Computed values

oxygen vacancy in low-density amorphous InGaZnO₄ (4.75 g/cm³), realization no. 6 of the 168-atom cell by DD-PBE0 (remark: a learned potential made the glass; not checked against measurements) => energy separation E_C − E_T for the +2/0 transition between the lowest-energy sites of the two charge states 0.69 eV